Simulation summary

CuGeTi (space group P$\bar{6}$2m, #189) (constrained to the TiPdGe lattice) was studied in DFT-HSE06, where its DOS within ~0.2 eV of E$_F$ equals 0.653 states/eV per atom.
YAgNi (space group Imma) was studied in DFT-HSE06 (remark: doubtful: it relaxed to a cell whose proportions differ from the given one's by over 8%), where its DOS within ~0.2 eV of E$_F$ equals 0.410 states/eV per atom.
Within LDA+U+SOC, Ni$_2$Sc$_2$Te (space group P$\bar{6}$m2, #187) is found to have a DOS within ~0.2 eV of E$_F$ of 1.268 states/eV per atom.
Within SG4, CTa$_2$Zr (space group Cmmm, #65) is found to have a DOS within ~0.2 eV of E$_F$ of 0.495 states/eV per atom and an average band velocity magnitude at E$_F$ of 3.879 10⁵ m/s.
Within PBEsol+SOC, CoGeIrMn (space group F$\bar{4}$3m, #216) (9 GPa) is found to have a DOS within ~0.2 eV of E$_F$ of 0.292 states/eV per atom, a largest single-site spin moment (m$_{max}$) of 3.245 μB and a magnitude of the largest atomic orbital magnetic moment of 0.057 μB.
AsGaInN (space group Pmn2$_1$, #31) was studied in MS1, where its DOS within ~0.2 eV of E$_F$ equals 0.019 states/eV per atom.
Within DFT (LDA), FePdPtTa (space group I$\bar{4}$m2, #119) is found to have a DOS within ~0.2 eV of E$_F$ of 1.125 states/eV per atom, an average band velocity magnitude at E$_F$ of 2.545 10⁵ m/s, a DOS spin polarization near E$_F$ of -59.70 % and a largest single-site spin moment (m$_{max}$) of 1.640 μB.
Within optB88-vdW, Al$_5$CoMo (space group P4/mmm, #123) is found to have a DOS within ~0.2 eV of E$_F$ of 0.668 states/eV per atom, a DOS spin polarization near E$_F$ of -7.43 % and a largest single-site spin moment (m$_{max}$) of 0.339 μB.
Mo$_2$Ta$_3$Ti (space group P4/mmm, #123) was studied in DFT-r2SCAN, where its DOS within ~0.2 eV of E$_F$ equals 1.075 states/eV per atom, its intraband plasma frequency ω$_p$ (isotropic average) equals 5.699 eV, its ab-plane unscreened plasma frequency equals 6.437 eV, its c-axis Drude plasma frequency equals 3.817 eV, its mean ρ$_0$ × λ over crystal directions equals 7.357 10⁻¹⁶ Ω m² and its in-plane ρλ product equals 5.694 10⁻¹⁶ Ω m².
Fe$_5$V$_3$ (space group R32, #155) was studied in r2SCAN+rVV10 (remark: doubtful), where its DOS within ~0.2 eV of E$_F$ equals 0.557 states/eV per atom, its DOS spin polarization near E$_F$ equals -2.58 % and its largest single-site spin moment (m$_{max}$) equals 2.421 μB.
MoV3C4 (space group Pmm2) was studied in v2-sregTM, where its DOS within ~0.2 eV of E$_F$ equals 0.718 states/eV per atom.
Co$_2$MoTi$_3$ (space group Fmm2, #42) was studied in DFT-r2SCAN, where its DOS within ~0.2 eV of E$_F$ equals 1.215 states/eV per atom, its intraband plasma frequency ω$_p$ (isotropic average) equals 2.259 eV and its mean ρ$_0$ × λ over crystal directions equals 16.03 10⁻¹⁶ Ω m².
Ca$_2$CoPt$_3$ (space group R$\bar{3}$m, #166) was studied in DFT-r2SCAN (remark: not the ground state), where its DOS within ~0.2 eV of E$_F$ equals 0.485 states/eV per atom, its DOS spin polarization near E$_F$ equals -1.56 % and its largest single-site spin moment (m$_{max}$) equals 1.935 μB.
Ta5Pt3 (space group Cmmm) was studied in DFT-HSE06, where its DOS within ~0.2 eV of E$_F$ equals 0.541 states/eV per atom, its G$_{VRH}$ equals 75.86 GPa, its polycrystalline Young's modulus (Hill) equals 206.5 GPa, its polycrystalline Poisson's ratio ν (Hill average) equals 0.361, its longitudinal wave velocity of the polycrystalline aggregate equals 4.339 km/s and its transverse sound velocity v$_t$ of the polycrystalline aggregate equals 2.024 km/s.
Within rev-vdW-DF2, CoNiRuW (space group Pmmm, #47) is found to have a DOS within ~0.2 eV of E$_F$ of 0.720 states/eV per atom, an average band velocity magnitude at E$_F$ of 2.779 10⁵ m/s, a DOS spin polarization near E$_F$ of -28.36 % and a largest single-site spin moment (m$_{max}$) of 0.570 μB.
SeSn$_2$ (space group P6$_3$/mmc, #194) was studied in DFT-r2SCAN (remark: doubtful), where its DOS within ~0.2 eV of E$_F$ equals 0.414 states/eV per atom.